At the r²SCAN+rVV10 level, TaWSSe3 in P3m1 (+2.25% biaxial strain in the (0001) plane, other dimensions held) shows a density of electronic states g(E) within roughly 0.2 eV on either side of the Fermi level of 0.413 states/eV per atom.